Ir(111) with no preadsorbed species, band of the antisymmetric C-H stretch of CH3 bonded to Al and Ir (the higher in wavenumber of 2 such; one mode per cell) at the reacting site before the step Cl* + AlMe2* → AlMe2Cl (earlier: AlMe2Cl monomer dissociates at its bond to Cl), 1.0 nm² cell; GGA-PBEsol (remark: not checked against measurements); integrated IR absorption intensity per cell, polarised along the surface normal: 0.0 km/mol
cubic Cu (#225), Mn-F pair (Mn on Cu's site and F on Cu's site), 108-site supercell, 4.59 Å apart, on lattice sites 4.37 Å apart, sharing no host neighbours; r²SCAN; change in relaxation volume upon pair formation: 0.0 Å^3; maximum displacement d_max of the host atoms: 0.06 Å; QTAIM atomic charge q(Mn): 0.72 e; d_min(Mn-Cu): 2.55 Å; displacement of Mn from the ideal lattice site: 0.01 Å; QTAIM atomic charge q(F): -0.75 e
Mo(CH2CHCHCH2)2(a) → Mo(CH2CHCHCH2)(a) + CH2CHCHCH2(a) on the molybdenum (110) surface; harmonic transition-state theory on r²SCAN+rVV10//rev-vdW-DF2 (remark: the same calculation in rev-vdW-DF2 missed its lab check on barriers; the barrier may be too low, as DFT didn't follow the whole path; the barrier may be far too high, as the path may not begin at the reactant's lowest pose); lg(k_fwd/s⁻¹) at 200 °C: 4.7; lg(k_fwd/s⁻¹) at 300 °C: 6.1; lg(k_fwd/s⁻¹) at 400 °C: 7.1; base-10 logarithm of the per-site reverse rate constant in s⁻¹ at 300 °C and unit coverages: 4.7
wurtzite BeO (P63mc), Li on Be's site next to interstitial H, charge 0; r²SCAN (remark: such values missed their lab check, which had only other elements; functionals differ on Be's initial-state shifts); mean initial-state Be 1s core-level shift (ΔBE) from the perfect lattice for 2 atoms in the shell 2.8 Å from the defect center, highest in value of the shell's 3 environments: 0.28 eV
Si0.5Ge0.5(100), with OH on each dimer's Si and H on its Ge, on alternate sides of the row, band of the Ge-H stretch of GeH bonded to three Si (one mode per cell) at the reacting site before the step O-H* + HfCl4 → O-HfCl3* + HCl, 1.2 nm² cell; GGA-PBEsol (remark: one random arrangement of the alloy); harmonic frequency ω: 1985 cm^-1
gaseous ZrCl4(NMe3), name: tetrachloro(trimethylamine)zirconium; binary-encounter-Bethe (BEB) theory on G0W0 levels//ωB97X-D3(BJ) (remark: not checked against measurements); ⟨σ_ion v⟩ for Maxwellian electrons at kT_e = 2 eV: 5.2e-16 m³/s; ⟨σ_ion v⟩ for Maxwellian electrons at kT_e = 3 eV: 5.1e-15 m³/s; ⟨σ_ion v⟩ for Maxwellian electrons at kT_e = 5 eV: 3.7e-14 m³/s; ⟨σ_ion v⟩ for Maxwellian electrons at kT_e = 10 eV: 2e-13 m³/s
reactant complex of the gas-phase protolysis WHCp2F + HF → WCp2F2 + H2, singlet; PW6B95-D3(BJ)//ωB97X-D3(BJ) (remark: not checked against measurements); enthalpy at 298 K with respect to the infinitely separated reactants: -58.3 kJ mol⁻¹
the reaction SiH2I2* → SiH2I* + I* on Ni/Si-terminated NiSi(111) precovered with 1.9 (EtCp) per nm², 1.54 nm² cell; RPBE//rev-vdW-DF2 (remark: not checked against measurements); ΔE_rxn (species adsorbed separately): -1.66 eV
AlN(10-10) surface with each top-layer Al capped by one OH and each top-layer N by one H, band of the umbrella of CH3 bonded to Si (3 modes per cell) at the reacting site after the step O-H* + SiMe3(NMe2) → O-SiMe3* + HNMe2, 0.9 nm² cell; r²SCAN+rVV10 (remark: not checked against measurements; the product may have lower forms); integrated IR absorption intensity per cell, polarised along the surface normal: 21 km/mol
GaN(10-10), with one NH2 on each top Ga and one H on each top N, band of the bend of NH bonded to Ga and Si (the higher in wavenumber of 2 such; one mode per cell) at the reacting site after the step N-H* + SiMe3(NMe2) → N-SiMe3* + HNMe2, 1.0 nm² cell; GGA-PBEsol (remark: not checked against measurements; another conformer than in r2SCAN+rVV10; the product may have lower forms; rough, from few k-points); in-plane IR intensity per cell (x + y): 13 km/mol
zinc-blende GaP (F-43m), Ba on Ga's site; r²SCAN; number of singly occupied orbitals in the +1 charge state: 0.0; number of singly occupied orbitals in the 0 charge state: 1; number of singly occupied orbitals in the -1 charge state: 0.0; μ_Ba in the PAW sphere at defect charge state q = 0: 0.04 μB
HfO2 film on the Si(001) substrate, O atom (bonded to 3 Hf at 2.06 to 2.14 Å; 1.9 Å from the defect's centre; 6.9 Å into the amorphous HfO2 from the interface) at an O vacancy (charge +2; 6.6 Å into the amorphous HfO2 from the interface) in a stack; HSE (remark: one small model of the interface); IAO atomic charge of oxygen in the electronic ground state: -0.76 e